The band of the symmetric N-H stretch of weakly hydrogen-bonded NH2 bonded to Hf and Si (one mode per cell) at the reacting site after the step N-H* + HfCl4 → N-HfCl3* + HCl on β-Si3N4(0001) with 6.0 NH2 and 6.0 NH per nm² (1.5 nm² cell) was studied in r²SCAN+rVV10 (remark: such values missed their lab check in r2SCAN+rVV10; the product may have lower forms; rough for a hydrogen-bonded group), where its Morse-corrected vibrational frequency equals 3295 cm⁻¹.
Within transition-state theory on HSE06-D3(BJ)//r²SCAN+rVV10 with a ωB97M-V cluster correction, the etch step (*Ge)(*Si)(*SiH)GeF + HF(g) → (*Si)(*SiH)GeF2 + *GeH (HF breaking the Ge-Ge back bond) on (2×1)-reconstructed Si0.5Ge0.5(100) surface with each dimer atom terminated by one hydrogen atom (at the reacting Ge, whose initial neighbours F, Si, Si and Ge sit at 1.77, 2.40, 2.47 and 2.44 Å, with cleavage of the 2.44 Å bond, lateral cell area 1.22 nm²) (remark: r2SCAN+rVV10 missed its lab check on barriers; one random arrangement of the alloy) is found to have a log10(r/s⁻¹) for barrier crossing per vacant site from the gas at 1 Torr and 25 °C of -21.0, a log10(r/s⁻¹) for barrier crossing per vacant site from the gas at 1 Torr and 250 °C of -10.8, a log10(r/s⁻¹) for barrier crossing per vacant site from the gas at 1 Torr and 600 °C of -5.3, a log₁₀[k(25 °C)/s⁻¹] for reaction from the adsorbed complex of -19.0, a log₁₀[k(250 °C)/s⁻¹] for reaction from the adsorbed complex of -5.6 and a log₁₀[k(600 °C)/s⁻¹] for reaction from the adsorbed complex of 1.6.
Within r²SCAN+rVV10, the reaction Si-O + HBr → Si-Br + H-O of one molecule with one Si-O bond in amorphous Si40O40N18C10H14 cell representing SiOCN with 11 at.% H (pre-reaction complex at one 1.63 Å bond chosen for a low-energy transition state, attacked Si bonded to 4 O, leaving O bonded to 2 Si, Si–O–Si angle 144°) (remark: the glass is a bond-switching model) is found to have a distance of the departing oxygen atom from the attacked silicon atom of 1.63 Å, a d(Si–Br) between the attacked atom and the Br from the molecule of 4.31 Å, a separation of the migrating hydrogen from the molecule-derived bromine of 1.44 Å and a distance between the leaving-group oxygen and the transferring hydrogen of 5.15 Å.
Within PBEsol on r²SCAN geometries, an Mg atom occupying an Ru site in amorphous Ru70Ta30 (averaged over the different sites) (remark: not checked against measurements; a learned potential made the glass; only 1 site gave a value; sites were chosen for an easy hop of the host's atom) is found to have an Eb(solute–V_Ru), neighbouring pair, positive for attraction of 0.32 eV and a barrier to jump into a neighbouring Ru vacancy of 0.07 eV.
a vacuum-separated HfO2 (111) slab containing 10 cation planes and constructed from the non-centrosymmetric orthorhombic structure (space group Pca2_1) (bulk P ∥ c, clean slab) was studied in one-shot HSE06 on r²SCAN+rVV10 orbitals and geometries (remark: this method missed its lab check; the k-mesh can miss a band edge), where its bulk-referenced ionization potential of the positively polarized surface equals 5.83 eV and its depth of the bulk valence band maximum below the vacuum level of the negative polar face equals 10.49 eV.
a Si dangling bond (backed by three Si) with added F near the interface of HfO2/SiO2 on Si(001) (0.6 Å into the Si from interface 1, the upper (001) face of Si against SiO2) was studied in r²SCAN (remark: one site in one model; shallow levels aren't counted; a lower structure may be missing), where its charge state stable for all Fermi levels in the Si band gap equals 0.00 e.
Within GGA-PBEsol, the GaAs(110)-supported Sn_5 cluster (bare support) (best structure from the search, no reaction with the substrate) (remark: the same calculation in r2SCAN+rVV10 missed its lab check; the program warned about an electronic state; the flat form isn't level) is found to have a cohesive energy per atom of the adsorbed cluster, including its bonding to the surface, vs. free atoms (positive = bound) of 3.29 eV.
Within GGA-PBEsol, the band of the Si-O stretch of OH bonded to Si (the lower in wavenumber of 2 such; one mode per cell) at the reacting site before the step O-H* + O-Ru(EtCp)* → (O)2Ru* + EtCpH (earlier: Ru(EtCp)(dmpd) binds at O-H and loses dmpd as Hdmpd; dmpd = 2,4-dimethylpentadienyl) on OH-terminated amorphous SiO2 (4.1 OH nm⁻²) (cell area 1.5 nm²) (remark: not checked against measurements; one small patch, and a learned potential made the glass) is found to have an infrared intensity I⊥ (per cell, field perpendicular to the surface plane) of 19 km/mol.
A Zn atom (bonded to 3 O; to 4 O without the defect; 2.25 Å from the defect) at an O vacancy holding one H (charge -1; as H on metal; the missing O was bonded to 1 In and 3 Zn; nearest metals Zn at 2.2 Å, Zn at 2.2 Å, Zn at 2.2 Å, In at 2.3 Å and Zn at 2.7 Å) in amorphous In-Zn oxide (In:Zn = 1:1) was studied in r²SCAN (remark: such values missed their lab check; a learned potential made the glass; it may ionize in a larger cell; metals trap two of the electrons, and in HSE06 such forms are almost never as stable as charge +1), where its ⁶⁷Zn C_Q equals 21.7 MHz and its asymmetry parameter of the nuclear quadrupole interaction equals 0.61.
the reaction Rh(Me-amd)(CO)2* → Rh(Me-amd)(CO)* + CO* on Rh(111) precovered with 5.1 C2H5 per nm² (1.57 nm² cell, Me-amd: N,N'-dimethylacetamidinate) was studied in harmonic transition-state theory on r²SCAN+rVV10//rev-vdW-DF2 (remark: the same calculation in rev-vdW-DF2 missed its lab check on clean surfaces' barriers; a ligand is bound by another atom than usual; the slab's lower magnetic state isn't used; may be too fast, as any rise to the separated fragments isn't counted), where its base-10 logarithm of the forward reaction rate constant in s⁻¹ at 200 °C equals 11.8, its base-10 logarithm of the forward reaction rate constant in s⁻¹ at 300 °C equals 12.1 and its base-10 logarithm of the forward reaction rate constant in s⁻¹ at 400 °C equals 12.3.
The Ge(La)-Ge(La) associate in hexagonal lanthanum(III) oxide (space group P-3m1) (q = -2, 4-fold coordinated O site, host O–La bond lengths 2.37–2.45 Å) was studied in r²SCAN, where its Bader charge of one O atom 1.0 Å from the defect center equals -1.35 e, its Bader charge of one La atom 2.2 Å from the defect center equals 2.10 e, its Bader charge of one O atom 2.6 Å from the defect center equals -1.37 e, its Bader charge of one O atom 2.8 Å from the defect center equals -1.38 e, its Bader charge of one O atom 3.0 Å from the defect center equals -1.37 e and its Bader charge of one O atom 3.2 Å from the defect center equals -1.34 e.
Within r²SCAN+rVV10, SiHMe3 adsorbed on bare In0.5Ga0.5As(110) (coverage 0.69 per nm², intact) (remark: the alloy is an ordered stand-in) is found to have a closest bonding distance of adsorbate H to surface In of 2.14 Å, a maximum adsorption-induced Si–H bond length change of 0.043 Å and a maximum adsorption-induced Si–C bond length change of -0.010 Å.
Within r²SCAN, a Zn atom (bonded to 5 O; 2.53 Å from the defect) at interstitial H (charge +1; as a hydroxyl; nearest metals Zn at 2.5 Å, Zn at 2.6 Å, In at 2.8 Å, In at 2.8 Å and In at 3.2 Å) in amorphous InGaZnO_x (In/Ga/Zn molar ratio 2/1/2) (remark: such values missed their lab check; a learned potential made the glass; includes a lasting rearrangement of the glass) is found to have a ⁶⁷Zn C_Q of -12.9 MHz and an asymmetry parameter of the nuclear quadrupole interaction of 0.84.
C on Zn's site in zinc-blende ZnSe (space group F-43m) was studied in HSE (remark: the host's gap may be too narrow), where its transition level (+1/-1) above Ev equals 1.39 eV and its transition level (+1/-1) below Ec equals 1.03 eV.
substrate-free 1L 2H-MoS2 with one Ga adatom was studied in rev-vdW-DF2 (remark: depends on the cell's size; a carrier spreads over the cell; not checked against measurements), where its ΔHf (neutral, Δμ_Ga = 0, bulk Ga reference) equals 1.25 eV.
The point defect Nb(Ga) in zinc-blende gallium(III) phosphide (energetically preferred configuration in each charge state) was studied in DD-r²SCAN (remark: not checked against measurements), where its lowest principal value of the force dipole tensor at defect charge q = +1, Fermi level at the top of the valence band (positive when it dilates the crystal) equals 4.4 eV, its second-largest principal value of the elastic dipole tensor Pij at q = +1 with the Fermi level at the valence band edge (positive sign for expansion) equals 4.4 eV and its largest eigenvalue of the defect force-dipole tensor at charge +1, with the Fermi level at the valence band edge (positive when the defect expands the lattice) equals 6.3 eV.